* monoclinic Tc(SeO3)2 [P21/c]: r²SCAN ΔHf -1.07 eV atom⁻¹
* CsTl2MnI8 [P2/m]: r2SCAN+U+rVV10 ΔHf -0.70 eV atom⁻¹
* orthorhombic Mg5Pt6Zn [Immm]: r²SCAN ΔHf -0.84 eV atom⁻¹
* tetragonal Cr2CoIr9 [P4/mmm]: r²SCAN ΔHf -0.15 eV atom⁻¹